[r2SCAN+U] triclinic Ba2Cu2NiF12 (P-1): electron effective mass at 14° from the a axis = 1.7 mₑ, electron effective mass along a direction 10° from [01−1] = 1.9 mₑ
[r2SCAN] CaAgAu3 (Cmcm): shortest Ag–Ag distance = 2.73 Å, shortest Au–Au distance = 2.75 Å, minimum Ca–Au interatomic distance = 2.95 Å
[r2SCAN] rhombohedral Na6AlF12 (R-3): mean atomic volume = 13 Å3/atom
[r2SCAN] orthorhombic V12RhAl3 (Pmmm): calculated VBM–CBM gap = 0.0 eV
[r2SCAN+rVV10] Ca5Sb4 (Cmce): mean Bader charge on calcium atoms = 1.39 e, mean Bader charge on antimony atoms = -1.74 e
[r2SCAN] rhombohedral K2NaPu3O12 (R-3m): effective DOS Nv (T = 300 K) = 9.8e+19 per cm³, spacing between the uppermost valence band and the next one of like spin = 0.16 eV, magnitude of the VBM offset between spin channels = 0.08 eV
[r2SCAN] SrEu2(PO4)2 (R-3m): enthalpy of formation = -3.1 eV atom⁻¹
[r2SCAN] monoclinic RhAg2Ga8 (C2/m): reflectance at 450 nm = 69 %, reflectance at 550 nm = 70 %, reflectance at 633 nm = 69 %, reflectance at 650 nm = 69 %
[r2SCAN] tetragonal TaNbVRh (P4mm): mean atomic volume = 16 Å3/atom
[r2SCAN] tetragonal Hf3MnRh2 (P4/mmm): stiffness coefficient c11 = 275 GPa, stiffness coefficient c12 = 156 GPa, stiffness coefficient c13 = 121 GPa, stiffness coefficient c33 = 325 GPa, stiffness coefficient c44 = 63.0 GPa, stiffness coefficient c66 = 71.9 GPa
[r2SCAN] orthorhombic CsGdCdO3 (Cmcm): magnetization M = 0.0 μ_B/atom
[r2SCAN] tetragonal YFeCoGe2 (I-4m2): EFG tensor eigenvalue Vzz for Y = -1.48 ×10²¹ V/m², asymmetry parameter η of the Y EFG tensor = 0.00, EFG tensor eigenvalue Vzz for Fe = -2.60 ×10²¹ V/m², asymmetry parameter η of the Fe EFG tensor = 0.00, EFG tensor eigenvalue Vzz for Co = 2.78 ×10²¹ V/m², asymmetry parameter η of the Co EFG tensor = 0.00
[r2SCAN+rVV10 shifted to the HSE06 gap] monoclinic Tl2PrNdS4 (P2/m): index of refraction along b at a wavelength of 589 nm = 2.76, a-axis refractive index at 589 nm = 2.76, RI (λ = 589 nm, ⊥ ab plane) = 2.79
[r2SCAN+rVV10] monoclinic Ni5RhTe12 (C2/m): enthalpy of formation = -0.3 eV atom⁻¹
[r2SCAN] Ti2NbPd (P4/mmm): unscreened plasma frequency = 5.00 eV, root mean square (RMS) electron velocity on the Fermi surface = 4.09 ×10⁵ m/s, ρ0λ product = 8.86 ×10⁻¹⁶ Ω m², minimum unscreened plasma frequency = 4.38 eV, maximum plasma energy ħω_p = 6.05 eV, resistivity scaling figure of merit ρλ for the best axis = 6.52 ×10⁻¹⁶ Ω m²
[r2SCAN] orthorhombic NbNiPd (Cmcm): Nb 4d PDOS at EF (states/eV/Nb atom) = 0.81, Ni 3d PDOS at EF (states/eV/Ni atom) = 0.43, Pd 4d PDOS at EF (states/eV/Pd atom) = 0.21
[r2SCAN] NbPdPt6 (Fmmm): color coordinate L* = 85, redness (a*) = 2, CIELAB b* = 1, CIE 1976 a,b chroma = 2
[r2SCAN+SOC] triclinic NaZnHP2O7 (P-1): magnitude of the valence-band spin splitting = 0.00 meV, α (VB spin splitting) = 0.00 eV Å, conduction band spin-splitting energy = 0.00 meV, conduction-band spin-splitting coefficient α = 0.00 eV Å
[r2SCAN] orthorhombic Ni2MnS4 (Imma): log-log slope of magnetic moment versus volume = 2.21, bulk modulus −V(∂P/∂V) = 81.9 GPa
[r2SCAN] PuMg2CrH8 (P-3m1): enthalpy of formation = -0.3 eV atom⁻¹
[r2SCAN] cubic BiNiSe (P213): real dielectric function ε1(633 nm) = 5.4, imaginary part of the dielectric constant at a wavelength of 633 nm = 21
[r2SCAN] tetragonal Hf3FeNi12 (P4/mmm): magnetization M = 0.0 μ_B/atom
[r2SCAN] hexagonal Sc2Mn3Si (P63/mmc): magnitude of the Mn quadrupole coupling constant = 27.1 MHz, max. NQR freq. (Mn) = 7.40 MHz, EFG tensor eigenvalue Vzz for Si = -1.36 ×10²¹ V/m², asymmetry parameter η of the Si EFG tensor = 0.60
[r2SCAN+rVV10] monoclinic C13H8BrNOS (P21): minimum C–H interatomic distance = 1.08 Å, minimum C–N interatomic distance = 1.31 Å, shortest C–C distance = 1.38 Å, minimum O–S interatomic distance = 1.49 Å, minimum C–Br interatomic distance = 1.90 Å
[r2SCAN+U+rVV10] monoclinic C4H14Br2N2NiO6 (P21/c): stiffness coefficient c11 = 75.5 GPa, stiffness coefficient c12 = 15.3 GPa, stiffness coefficient c13 = 14.8 GPa, stiffness coefficient c22 = 33.0 GPa, stiffness coefficient c23 = 19.7 GPa, stiffness coefficient c33 = 45.8 GPa
[r2SCAN+rVV10] monoclinic K3Nb2AsSe11 (Cc): mean Bader charge on potassium atoms = 0.84 e, mean Bader charge on niobium atoms = 1.72 e, mean Bader charge on arsenic atoms = 0.44 e, mean Bader charge on selenium atoms = -0.58 e
[r2SCAN+rVV10] CuAu-type NaBi: Bi 6s orbital occupancy per atom = 1.9, band center ε_6s − EF of occupied Bi states = -10.60 eV, Bi 6p orbital occupancy per atom = 3.7, band center ε_6p − EF of occupied Bi states = -2.12 eV
[r2SCAN] orthorhombic Mg5Sn2 (Cmcm): color coordinate L* = 85, redness (a*) = 0.00, CIELAB b* = -3, CIE 1976 a,b chroma = 3
[r2SCAN] tetragonal Pd15Cu4In (P4/mmm): imaginary dielectric function ε2 (interband only) at 0.5 eV = 101, imaginary dielectric function ε2 (interband only) at 0.75 eV = 44, imaginary dielectric function ε2 (interband only) at 1 eV = 33, imaginary dielectric function ε2 (interband only) at 1.25 eV = 27, imaginary dielectric function ε2 (interband only) at 1.5 eV = 23, imaginary dielectric function ε2 (interband only) at 2 eV = 18
[r2SCAN] orthorhombic Bi(TeO3)F (Pca21): EFG tensor eigenvalue Vzz for Bi = -22.5 ×10²¹ V/m², asymmetry parameter η of the Bi EFG tensor = 0.15, magnitude of the Bi quadrupole coupling constant = 229 MHz, max. NQR freq. (Bi) = 38.1 MHz, EFG tensor eigenvalue Vzz for Te = -46.8 ×10²¹ V/m², asymmetry parameter η of the Te EFG tensor = 0.10
[r2SCAN+rVV10] rhombohedral Ba8Pd3As (R-3m): Ba 5p orbital occupancy per atom = 6.0, band center ε_5p − EF of occupied Ba states = -14.32 eV, Pd 4d orbital occupancy per atom = 9.7, band center ε_4d − EF of occupied Pd states = -2.96 eV, As 4s orbital occupancy per atom = 1.8, band center ε_4s − EF of occupied As states = -9.81 eV
[r2SCAN+U] CaCrNpO6 (P-31c): magnetisation μ0M = 0.29 T